OH-terminated α-cristobalite SiO₂(101) with 4.9 single Si-OH groups per nm², band of the Si-O stretch of OH bonded to Si (mixed with the bend of OH bonded to Si; motion of the slab's own bonds; 6 modes per cell) at the reacting site after the step Hf-O-H* + TiCl4 → Hf-O-TiCl3* + HCl (earlier: HfCl4 binds at O-H and loses Cl as HCl, then H2O replaces the grafted group's Cl with OH, releasing HCl (three times)), cell area 1.6 nm² / r2SCAN+rVV10 (remark: such values missed their lab check in r2SCAN+rVV10; the product may have lower forms) / harmonic wavenumber of the band's lowest mode 917 cm-1 / harmonic wavenumber of the band's highest mode 1005 cm-1 / harmonic wavenumber (as seen by a field normal to the surface) 953 cm-1 / harmonic wavenumber (as seen by a field parallel to the surface) 942 cm-1